| Formula | Space group | Functional | Result |
|---|---|---|---|
| PtCrRhO6 | P-31c, trigonal | r²SCAN | average net Bader charge per Pt atom 1.72 e; average net Bader charge per Cr atom 2.01 e; average net Bader charge per Rh atom 1.69 e; average net Bader charge per O atom -0.90 e |
| C16H11N5O7 | P-1, triclinic | r2SCAN+rVV10 | average net Bader charge per C atom 0.25 e; average net Bader charge per H atom 0.17 e; average net Bader charge per O atom -0.60 e; average net Bader charge per N atom -0.33 e |